- hexagonal BaIn2As2 (P6_3/mmc), (20-21) facet: r²SCAN+rVV10 γ_surf 0.78 J/m^2
- monoclinic Cs2BrCl5 (P2_1/m), (110) facet: r²SCAN+rVV10 γ_surf 0.21 J/m^2
- monoclinic ZrW2O8 (C2/c), (001) facet: r²SCAN γ_surf 0.66 J/m^2
- monoclinic Sr3CaB8O16 (P2), (001) facet, another cut: r²SCAN γ_surf 0.75 J/m^2
- monoclinic Sr3WO6 (P2_1/c), (10-1) facet: r²SCAN γ_surf 1.05 J/m^2
- monoclinic CsGeTe2 (P2_1/c), (001) facet: r²SCAN+rVV10 γ_surf 0.29 J/m^2
- hexagonal CaHf3B8 (P6/mmm), (0001) facet: r²SCAN γ_surf 1.75 J/m^2
- rhombohedral Bi2SbAs (R3m), (0001) facet: r²SCAN+rVV10 γ_surf 0.40 J/m^2